Calculated properties

DFT-PBE predicts that LuMg3 (space group Pm-3m) has an average volume per atom of 24.6 Å³ per atom.
DFT (r2SCAN) predicts that Mn3Ni6InGa2 (space group P-3m1) has a magnetic moment of 1.21 μB/atom.
DFT-PBEsol gives Ti2SiGe3 (space group C2221) an average volume per atom of 15.1 Å³ per atom.
PBE+D3(BJ) gives a two-dimensional (2D) nanosheet of silver mercury iodide (AgHgI2) a WF of 5.08 eV.
DFT-PBEsol gives strontium tin titanium oxide (Sr2SnTiO6) (space group I4/m, tetragonal) (-0.5% isotropic strain within the (100) plane) a lowest zone-centre optic mode frequency (negative when imaginary) of -53.97 cm^-1, an average high-frequency dielectric constant of 4.976 and a static refractive index n(0) averaged over directions of 2.231.
PBE+D3(BJ) gives In3SbSe3Te3 (space group Pm, monoclinic) (remark: without LO-TO splitting) a highest optical phonon frequency at Γ of 188 cm^-1.
rigid-ion Morse (force field) predicts that ordered Ge0.5Si0.5O2 (space group I4_1md, tetragonal) has an average volume per atom of 8.9 Å³ per atom.
DFT-PBEsol gives O6SiSnZn2 (space group R3, rhombohedral) (+1.6% isotropic strain within the (0001) plane) a length of lattice vector a of 5.159 Å, a c-axis lattice parameter of 13.54 Å, a calculated density of 5.965 g/cm3, a mean NN distance of 1.888 Å, a shortest O–neighbor distance in the first coordination shell of 1.797 Å and a maximum distance from O to its first-shell neighbors of 2.057 Å.
CHGNet 0.3.0 (machine-learned potential) gives Hf4C3N (space group Pm-3m) (+0.8% biaxial strain in the (001) plane) an energy relative to the unstrained structure of 2.367 meV/atom and an average in-plane stress (tensile positive) of 3.320 GPa.
When unstrained NaTaO3 (perovskite, Pnma) is measured, the band gap is 4.0 eV (powder, solid-state synthesis at 850 °C). PBE0@PBE predicts that cubic NaTaO3 (space group Pm-3m) (+1.5% shear strain between [110] and [001]) has a calculated band gap of 4.78 eV.
DFT-PBEsol predicts that BGaLi2O4 (space group C2/m, monoclinic) has a calculated density of 3.272 g/cm3, a mean NN distance of 1.616 Å, a length of lattice vector a of 10.74 Å, a lattice constant b of 3.276 Å, a c-axis lattice parameter of 4.831 Å and a conventional-cell β of 109.0 deg.
PET-MAD-S 1.6+D3(BJ) (machine-learned potential) gives GeO8SiZr2 (space group Pmmm, orthorhombic) (-1.5% (010) biaxial strain, out-of-plane dimension fixed) an energy relative to the unstrained structure of 10.06 meV/atom and an average in-plane stress (tensile positive) of -10.37 GPa.
HSE06@PBE predicts that ilmenite-type GeO3Zn has a calculated band gap of 3.88 eV.
r2SCAN+D3(BJ) gives Mo2S3Se5W2 (space group Cm, monoclinic) a calculated direct gap Eg,dir of 1.419 eV.
HSE03 predicts that GeMnO6Sr2 (space group P-3m1, trigonal) (remark: not the ground state) has a calculated band gap of 3.70 eV.
When CdF2 (Fm-3m) is measured, the formation enthalpy is -697.1 kJ/mol (298 K). DFT (LDA) gives CdF2 (space group P-3m1) a formation energy of -2.57 eV per atom.
MACE-MPA-0 (machine-learned potential) predicts that PbCNi3 (space group Pm-3m) (on the lattice of MgCNi3) has a longitudinal wave velocity of the polycrystalline aggregate of 5.721 km/s, a shear sound speed (polycrystalline) of 2.713 km/s and an elastic Debye temperature θD of 407.7 K.
PET-MAD-S 1.6 (machine-learned potential) gives ordered InP0.25As0.75 (space group Pmm2, orthorhombic) (+2.4% (001) biaxial strain, out-of-plane dimension fixed) an energy relative to the unstrained structure of 11.92 meV/atom and an average in-plane stress (tensile positive) of 2.739 GPa.
RPBE gives ordered CoGe1.75Si0.25 (space group C2, monoclinic) (ε_[100] = +0.75%, uniaxial) a near-Fermi-level density of states (DOS, window half-width ≈ 0.4 eV) of 0.419 states/eV per atom.
DFT-PBEsol gives GaAl3O6 (space group R3) (+3% shear strain between [11-20] and [1-100]) an energy relative to the unstrained structure of 3.516 meV/atom and a shear stress component of 4.242 GPa.
PBE+D3(BJ) predicts that a sheet of BiSbTe3 has a lowest zone-centre optic mode frequency (negative when imaginary) of 42.76 cm^-1.
PET-OMAD-S (machine-learned potential) predicts that AsGaIn2Sb2 (space group Imm2, orthorhombic) has a modulus of rigidity (Hill average) of 21.43 GPa, a Hill-averaged Young's modulus of 55.54 GPa, a νH of 0.296, a Vickers hardness HV from an empirical formula of 3.235 GPa, a longitudinal wave velocity of the polycrystalline aggregate of 3.625 km/s and a shear sound speed (polycrystalline) of 1.951 km/s.
PET-OMat-S (machine-learned potential) gives thallium bismuth telluride (TlBiTe2) (space group R-3m, rhombohedral) (remark: without LO-TO splitting) a highest optical phonon frequency at Γ of 108 cm^-1.
DFT (LDA) gives rock-salt CZr (space group Fm-3m, cubic) (ε_[001] = +1.5%, uniaxial) a near-Fermi-level density of states (DOS, window half-width ≈ 0.2 eV) of 0.150 states/eV per atom, a mean magnitude of the group velocity on the Fermi surface of 5.512 10⁵ m/s, an energy relative to the unstrained structure of 4.035 meV/atom and a uniaxial stress (+ tensile, − compressive) of 6.822 GPa.